Computed values

| crystal | space group | theory | K_0 [GPa] |
|---|---|---|---|
| La6WO12 | R-3 | r2SCAN | 132 |